Crystal; Symmetry; Theory; Remark; Highest zone-center phonon frequency [cm⁻¹]
KBr2Cl; C2/m, monoclinic; r2SCAN+rVV10; without LO-TO splitting; 246
NaSbTe2; R-3m; r2SCAN+rVV10; without LO-TO splitting; 169
Cs2LuF5; Imm2, orthorhombic; r2SCAN meta-GGA; without LO-TO splitting; 442
KAuSe; Cmcm; r2SCAN meta-GGA; without LO-TO splitting; 231